First-principles data

[ωB97X-D3(BJ)] gaseous CHI3⁻, doublet, anion of: triiodomethane: largest ∠I–C–I = 115 °